Computed values

| Crystal | Space group | System | Theory | Remark | Formation energy [eV] |
|---|---|---|---|---|---|
| defect chalcopyrite zinc gallium telluride | - | Vac(Ga)⁰ defect (site 2 of 2), vs. pure elements, 35 atoms/cell | r2SCAN meta-GGA | doubtful: it includes the strain energy of another functional's geometry | 2.27 |
| antiferrodistortive STO | - | Vac(Sr)⁰ defect, vs. pure elements, 40 atoms/cell | DFT (PBEsol) | - | 8.75 |
| monoclinic Ge3Si3N8 | C2 | Vac(N)⁰ defect (site 2 of 4), vs. pure elements, 28 atoms/cell | DFT (PBE) | - | 3.02 |
| rhombohedral copper(I) oxide (Cu2O) | R-3m | Vac(O)⁰ defect, oxygen-rich, 24 atoms/cell | DFT (PBEsol) | - | 2.57 |
| monoclinic La2LuYO6 | Pm | Vac(O)⁰ defect (next to 1 La, 2 Lu and 1 Y), vs. pure elements, 30 atoms/cell | DFT (PBE) | doubtful: it includes the strain energy of another functional's geometry | 6.30 |
| trigonal InGaAl2Sb4 | P3m1 | Vac(In)⁰ defect, vs. pure elements, 32 atoms/cell | PET-OMat-S (machine-learned potential) | - | 1.84 |
| AgCrS2 | R3m | neutral Ag-on-S antisite (6-fold site), 28-atom cell, from the pure elements | DFT (PBEsol) | - | 2.69 |
| hexagonal thorium monosilicide (ThSi) | P6_3/mmc | Vac(Th)⁰ defect, silicon-rich, 32 atoms/cell | PET-MAD-S 1.6 (machine-learned potential) | - | 4.85 |
| cubic cesium chloroplatinate (Cs2PtCl6) | Fm-3m | Vac(Pt)⁰ defect, vs. pure elements, 36 atoms/cell | SevenNet-0 (machine-learned potential) | - | 4.09 |
| rhombohedral antimony(III) telluride | - | Sb(Te)⁰ defect (6-fold site), in-plane strain: +2% biaxial, plane: (0001), cell size: 35 atoms, μ_Te at the Te-rich limit | r2SCAN+rVV10 | doubtful: it includes the strain energy of another functional's geometry | 1.12 |
| orthorhombic PbAl2S4 | Cccm | H(i)⁰ defect, vs. pure elements, 28 atoms/cell | DFT (PBE) | doubtful: it includes the strain energy of another functional's geometry | 2.01 |
| cubic Ni3RuSi8 | Pm-3m | Vac(Si)⁰ defect, vs. pure elements, 24 atoms/cell | MACE-MPA-0 (machine-learned potential) | - | 1.27 |
| InGaSb2 | Cm | neutral Ga vacancy, 36-atom cell, from the pure elements | PET-OMat-S (machine-learned potential) | - | 0.44 |
| α-LiH2N | I-4 | neutral N vacancy, 32-atom cell, from the pure elements | r2SCAN meta-GGA | doubtful: it includes the strain energy of another functional's geometry | 3.39 |
| monoclinic Cd5STe4 | Cm | Vac(Cd)⁰ defect (site 4 of 5), vs. pure elements, 30 atoms/cell | MACE-MPA-0 (machine-learned potential) | - | 1.77 |
| monoclinic WO3 | P21/c | neutral O vacancy (site 6 of 6), 32-atom cell, W-rich | optB86b-vdW | doubtful: it includes the strain energy of another functional's geometry | 1.71 |
| TaVO4 | Cmmm | neutral O vacancy (next to 2 Ta and 1 V), 24-atom cell, from the pure elements | DFT (PBEsol) | - | 6.16 |
| C49 TiSi2 | Cmcm | neutral Ti vacancy, 30-atom cell, Si-rich | DFT (PBEsol) | - | 0.96 |
| 2H-tungsten diselenide | - | W(i)⁰ defect, selenium-rich, 24 atoms/cell | SevenNet-0 (machine-learned potential) | doubtful: it includes the strain energy of another functional's geometry | 6.94 |
| Sb2SeTe2 | - | Vac(Sb)⁰ defect (next to 6 Te) in a sheet, vs. pure elements, 35 atoms/cell | MACE-MPA-0 (machine-learned potential) | - | 0.97 |
| monoclinic LaYTa2O8 | C2 | Cu(i)⁰ defect, vs. pure elements, 24 atoms/cell | RPBE | doubtful: it includes the strain energy of another functional's geometry | 4.79 |
| tetragonal GeSi2N4 | I-42d | Vac(Si)⁰ defect, vs. pure elements, 28 atoms/cell | DFT-LDA | doubtful: it includes the strain energy of another functional's geometry | 11.12 |
| O3-type sodium chromium disulfide | R-3m | Vac(S)⁰ defect, vs. pure elements, 28 atoms/cell | r2SCAN meta-GGA | - | 3.73 |
| orthorhombic molybdenum disilicide (MoSi2) | Fmmm | Mo(Si)⁰ defect, in-plane strain: +0.75% biaxial, plane: (110), cell size: 27 atoms, μ_Si at the Si-rich limit | MACE-MPA-0 (machine-learned potential) | - | 3.98 |